Formula, Symmetry, System, Functional, Remark, Result
zinc blende AlP, -, Y-on-Al substitution (YAl), DD-RSH-CAM, not converged with the cell's size; a charge may not be stable, transition level ε(+2/+1) measured from the VBM 0.10 eV; transition level ε(+2/+1) measured down from the CBM 2.39 eV; transition level ε(+1/0) measured from the VBM 0.25 eV; transition level ε(+1/0) measured down from the CBM 2.24 eV
ordered Hf0.5Zr0.5O2, P-1, "Na-on-Hf substitution (NaHf), ordered phase of the alloy", HSE06, the host's gap may be too narrow, transition level ε(+1/0) measured from the VBM 0.78 eV; transition level ε(+1/0) measured down from the CBM 4.67 eV; transition level ε(0/-1) measured from the VBM 1.47 eV; transition level ε(0/-1) measured down from the CBM 3.98 eV; transition level ε(-1/-3) measured from the VBM 1.66 eV; transition level ε(-1/-3) measured down from the CBM 3.79 eV
Se-substitutional Ti in freestanding ML 2H-MoSe2, -, -, HSE06, a charge is only barely stable; such values missed their lab check, transition level ε(0/-1) measured from the VBM 1.88 eV; transition level ε(0/-1) measured down from the CBM 0.09 eV; (0/-1) charge transition level relative to the vacuum level -3.84 eV
La_i in a-SiOCN:H (11% H), -, averaged over cells with only the lowest-energy site of each counted, HSE06 on r2SCAN geometries, not checked against measurements; the glass is a bond-switching model, transition level ε(+3/+1) measured from the VBM 1.52 eV